Calculated properties

[DFT-r2SCAN] GaInPSb [R3m, rhombohedral]: atomic volume = 27.4 Å^3/atom